Simulation summary

formula & symmetry & case & theory & remark & result \\
\hline
β-SiC & - & Mg$_\text{Si}$ center, total spin moment of 1 μB in the -1 charge state and 0 μB in the -2 charge state & HSE06 + one-dimensional multiphonon theory & from an extrapolated curve; other routes probably dominate; such values missed their lab check badly, and real capture can be far faster & direct multiphonon capture cross-section at 300 K (hole capture at charge -2) 1.3e-16 cm²; direct multiphonon capture cross-section at 150 K (hole capture at charge -2) 2e-16 cm²; direct multiphonon capture cross-section at 450 K (hole capture at charge -2) 1.6e-16 cm²; direct multiphonon capture coefficient at 300 K (hole capture at charge -2) 1.2e-09 cm³/s; activation energy of the capture cross-section near 300 K (hole capture at charge -2) 0.00 eV \\
Hf1 O4 Zr1 & Pc & Ge$_\text{Hf}$ center, total spin moment of 1 μB in the -1 charge state and 0 μB in the -2 charge state & r2SCAN + one-dimensional multiphonon theory with HSE06 coupling & one charge is never the lowest (negative U); the host also self-traps holes; other routes probably dominate; such values missed their lab check badly, and real capture can be far faster & direct multiphonon capture cross-section at 300 K (hole capture at charge -2) 6.9e-21 cm² \\
Ga1 In1 O4 Zn1 & P2/m & Al$_\text{Ga}$-F$_\text{i}$ pair, ordered cations, spin moment of 1 μB in the 0 charge state and 0 μB in the -1 charge state & HISS + one-dimensional multiphonon theory with HSE06 coupling & the carrier changes its orbital on the way; from an extrapolated curve; near or past the s-wave limit, so it only shows fast capture; such values missed their lab check badly, and real capture can be far faster & direct multiphonon capture cross-section at 300 K (hole capture at charge -1) 1.3e-12 cm² \\
tetragonal rutile SnO$_{2}$ & - & Os$_\text{Sn}$ center, total spin moment of 1 μB in the +3 charge state and 0 μB in the +2 charge state & DD-r2SCAN + one-dimensional multiphonon theory with HSE06 coupling & a lower electronic state was found; the repulsion is overstated; such values missed their lab check badly, and real capture can be far faster & direct multiphonon capture cross-section at 300 K (hole capture at charge +2) 3.4e-23 cm² \\
zinc-blende ZnSe & F$\bar{4}$3m & Sn$_\text{Zn}$ center, total spin moment of 1 μB in the +1 charge state and 0 μB in the 0 charge state & DD-r2SCAN + one-dimensional multiphonon theory with HSE06 coupling & from an extrapolated curve; other routes probably dominate; such values missed their lab check badly, and real capture can be far faster & direct multiphonon capture cross-section at 300 K (electron capture at charge +1) 6e-17 cm² \\
monoclinic Ga$_{2}$O$_{3}$ & - & Hf$_\text{Ga}$-V$_\text{Ga}$ pair, at Ga sites with 4 O neighbors (average 1.84 Å) and 4 O neighbors (average 1.84 Å), spin moment 1 μB in the -1 charge state and 0 μB in the -2 charge state, with the -1 charge state in a metastable structure & HSE06 + one-dimensional multiphonon theory & it has rearranged away from the named sites; one charge is never the lowest (negative U); the carrier changes its orbital on the way; such values missed their lab check badly, and real capture can be far faster & direct multiphonon capture cross-section at 300 K (electron capture at charge -1) 6.6e-21 cm²; direct multiphonon capture cross-section at 150 K (electron capture at charge -1) 2.4e-22 cm²; direct multiphonon capture cross-section at 450 K (electron capture at charge -1) 6.6e-20 cm²; direct multiphonon capture coefficient at 300 K (electron capture at charge -1) 1.5e-13 cm³/s; activation energy of the capture cross-section near 300 K (electron capture at charge -1) 0.14 eV \\
α-Al$_{2}$O$_{3}$ & R$\bar{3}$c & Ga$_\text{Al}$-H$_\text{i}$ pair, total magnetization (μB): 1 for q = -2, 0 for q = -3, metastable minimum for q = -3 & r2SCAN + one-dimensional multiphonon theory with HSE06 coupling & the pair isn't bound at some charges; one charge would lose its carrier to a band; depends on where the coupling is taken; such values missed their lab check badly, and real capture can be far faster & direct multiphonon capture cross-section at 300 K (electron capture at charge -2) 2.6e-24 cm² \\
diamond cubic Si & Fd$\bar{3}$m & Au$_\text{Si}$-Na$_\text{i}$ pair, total magnetization (μB): 0 for q = 0, 1 for q = -1, metastable minimum for q = 0 & DD-r2SCAN + one-dimensional multiphonon theory with HSE06 coupling & the spin is unsure; a lower electronic state was found; the carrier changes its orbital on the way; other routes probably dominate; such values missed their lab check badly, and real capture can be far faster & direct multiphonon capture cross-section at 300 K (electron capture at charge 0) 9.5e-21 cm² \\
BN & F-43m & Zn on B's site, net spin 2 μB at charge +1 and 1 μB at charge 0 & HSE06 + one-dimensional multiphonon theory & such values missed their lab check badly, and real capture can be far faster & direct multiphonon capture cross-section at 300 K (hole capture at charge 0) 1.2e-14 cm²; direct multiphonon capture cross-section at 150 K (hole capture at charge 0) 1.7e-14 cm²; direct multiphonon capture cross-section at 450 K (hole capture at charge 0) 9.3e-15 cm²; direct multiphonon capture coefficient at 300 K (hole capture at charge 0) 1.4e-07 cm³/s; activation energy of the capture cross-section near 300 K (hole capture at charge 0) -0.01 eV \\
beta-Si$_{3}$N$_{4}$ & - & Al$_\text{Si}$-Si$_\text{N}$ pair, at the N site with 3 Si neighbors (average distance 1.73 Å), spin moment 0 μB in the +2 charge state and 1 μB in the +1 charge state & HISS + one-dimensional multiphonon theory with HSE06 coupling & it has rearranged away from the named sites; one charge is never the lowest (negative U); such values missed their lab check badly, and real capture can be far faster & direct multiphonon capture cross-section at 300 K (hole capture at charge +1) 2.1e-19 cm² \\
C & Fd$\bar{3}$m & N$_\text{C}$-H$_\text{i}$ pair, total spin moment of 1 μB in the +1 charge state and 0 μB in the 0 charge state & r2SCAN + one-dimensional multiphonon theory with HSE06 coupling & such values missed their lab check badly, and real capture can be far faster & direct multiphonon capture cross-section at 300 K (hole capture at charge 0) 1.5e-15 cm² \\
rutile TiO$_{2}$ & - & Pd$_\text{Ti}$ center, total spin moment of 1 μB in the +1 charge state and 0 μB in the 0 charge state & HSE06 + one-dimensional multiphonon theory & the same atoms are lower as another defect; depends on the cell's size; the host also self-traps holes; from an extrapolated curve; such values missed their lab check badly, and real capture can be far faster & direct multiphonon capture cross-section at 300 K (hole capture at charge 0) 1.4e-15 cm²; direct multiphonon capture cross-section at 150 K (hole capture at charge 0) 3.7e-16 cm²; direct multiphonon capture cross-section at 450 K (hole capture at charge 0) 2.5e-15 cm²; direct multiphonon capture coefficient at 300 K (hole capture at charge 0) 9.8e-09 cm³/s; activation energy of the capture cross-section near 300 K (hole capture at charge 0) 0.05 eV \\
CuAu-type InGaAs$_{2}$ & - & Ag$_\text{Ga}$ center, total spin moment of 1 μB in the -1 charge state and 0 μB in the -2 charge state & HSE06 + one-dimensional multiphonon theory & other routes probably dominate; such values missed their lab check badly, and real capture can be far faster & direct multiphonon capture cross-section at 300 K (electron capture at charge -1) 1.6e-18 cm²; direct multiphonon capture cross-section at 150 K (electron capture at charge -1) 1.5e-18 cm²; direct multiphonon capture cross-section at 450 K (electron capture at charge -1) 1.4e-18 cm²; direct multiphonon capture coefficient at 300 K (electron capture at charge -1) 9.6e-11 cm³/s; activation energy of the capture cross-section near 300 K (electron capture at charge -1) 0.00 eV \\
alpha-GaN & - & F$_\text{i}$-H$_\text{i}$ pair, total magnetization (μB): 1 for q = +1, 0 for q = 0, metastable minimum for q = 0 & HSE06 + one-dimensional multiphonon theory & the same atoms are lower as another defect; other routes probably dominate; such values missed their lab check badly, and real capture can be far faster & direct multiphonon capture cross-section at 300 K (electron capture at charge +1) 2.1e-18 cm²; direct multiphonon capture cross-section at 150 K (electron capture at charge +1) 1.5e-18 cm²; direct multiphonon capture cross-section at 450 K (electron capture at charge +1) 4e-18 cm²; direct multiphonon capture coefficient at 300 K (electron capture at charge +1) 5.5e-11 cm³/s; activation energy of the capture cross-section near 300 K (electron capture at charge +1) 0.03 eV \\
rutile GeO$_{2}$ & P4$_{2}$/mnm & Mo$_\text{Ge}$ center, total spin moment of 1 μB in the +1 charge state and 2 μB in the 0 charge state & HISS + one-dimensional multiphonon theory with HSE06 coupling & other routes probably dominate; depends on where the coupling is taken; such values missed their lab check badly, and real capture can be far faster & direct multiphonon capture cross-section at 300 K (hole capture at charge 0) 4.7e-24 cm² \\
polar orthorhombic HfO$_{2}$ & Pca2$_{1}$ & C$_\text{O}$ center, O site type: 4 × Hf at mean 2.18 Å, spin polarization 0 μB at q = +4 and 1 μB at q = +3, metastable minimum used for q = +4 & DD-r2SCAN + one-dimensional multiphonon theory with HSE06 coupling & it has rearranged away from the named sites; the repulsion is overstated; depends on where the coupling is taken; such values missed their lab check badly, and real capture can be far faster & direct multiphonon capture cross-section at 300 K (hole capture at charge +3) 8.7e-22 cm² \\